DFT results

PBEsol gives C54 RuAl2 (uniaxial strain ∥ [010]: -0.75%) (remark: without LO-TO splitting) a highest-frequency Γ mode without LO–TO splitting of 469 cm^-1.

PET-OMat-S (machine-learned potential) gives Cu1 Li1 Sc2 Se4 [I-42m] (+3.6% shear deformation between [100] and [001]) an E(ε) − E(0) of 1.264 meV per atom and a σ_shear of 0.449 GPa.

HSE06 predicts that In2Al5P4As3 [R3m] has a calculated E_g (direct) of 1.925 eV and a hole effective mass (harmonic mean over directions) of 0.312 m0.

r²SCAN gives Rb3InI4 [Cmmm] (remark: without LO-TO splitting) a highest-frequency Γ mode without LO–TO splitting of 86 cm^-1.